First-principles data

Task: estimate the RPBE on r2SCAN geometries result for Re diffusion by exchange with a vacancy in NTi2 (#136) (occupying the Ti lattice site, associated with a missing Ti atom) (remark: not checked against measurements; activation energies built on it missed their lab check).
Answer: migration energy for three-dimensional diffusion 3.41 eV and energy of the highest solute–vacancy exchange transition state above the lowest-energy solute–vacancy pair 3.41 eV

Task: estimate the optB86b-vdW on r2SCAN geometries result for Mn migration by the vacancy mechanism in V2N (P-31m) (on V's site, paired with a vacancy of V) (remark: not checked against measurements; activation energies built on it missed their lab check).
Answer: Em in the (001) plane 2.28 eV, upper bound on the migration barrier for three-dimensional diffusion 2.58 eV and energy of the highest solute–vacancy exchange transition state above the lowest-energy solute–vacancy pair 2.05 eV

Q: What does r2SCAN give for diffusion of the pair of substitutional As and a vacancy on Si sites in bulk C11b MoSi2 (remark: not checked against measurements)?
A: The migration energy is 0.91 eV.

Q: What does optB86b-vdW on r2SCAN geometries give for Ta interstitial migration in MoN (#62) (a > c > b) (remark: not checked against measurements; the perfect host can distort, which makes this less sure)?
A: The energy barrier for migration parallel to [100] is 2.21 eV, the migration energy for three-dimensional diffusion is 2.61 eV, the formation energy of the highest transition state for Ta migration, referenced to bulk Ta is 9.17 eV, the ΔE (true interstitial − most stable form, on a host atom's site) is 1.74 eV and the migration barrier for purely interstitial diffusion, without occupying a host lattice site is 3.91 eV.

Q: What does optB86b-vdW on r2SCAN geometries give for Fe migration by the vacancy mechanism in TiTaN2 (I41/amd) (an ordered alloy, on N's site, paired with a vacancy of N) (remark: not checked against measurements; activation energies built on it missed their lab check)?
A: The energy barrier for migration parallel to [010] is 2.23 eV, the upper bound on the migration barrier for three-dimensional diffusion is 2.30 eV and the energy of the highest solute–vacancy exchange transition state above the lowest-energy solute–vacancy pair is 1.00 eV.

Q: What does r2SCAN give for Ir migration by the vacancy mechanism in Ta2C (P-3m1) (on Ta's site, paired with a vacancy of Ta) (remark: not checked against measurements; activation energies built on it missed their lab check)?
A: The Em in the (001) plane is 2.89 eV, the upper bound on the migration barrier for three-dimensional diffusion is 3.45 eV and the energy of the highest solute–vacancy exchange transition state above the lowest-energy solute–vacancy pair is 2.80 eV.

Task: estimate the optB86b-vdW on r2SCAN geometries result for Li diffusion by exchange with a vacancy in B2Ti (#191) (occupying the Ti lattice site, associated with a missing Ti atom) (remark: not checked against measurements; activation energies built on it missed their lab check).
Answer: Em in the (001) plane 4.93 eV, upper bound on the migration barrier for three-dimensional diffusion 8.47 eV and energy of the highest solute–vacancy exchange transition state above the lowest-energy solute–vacancy pair 1.66 eV

Task: estimate the PBEsol result for Ni interstitial migration in alpha-CaF2 (path: the lowest for long-range travel, charge +2) (remark: not checked against measurements).
Answer: migration barrier 2.06 eV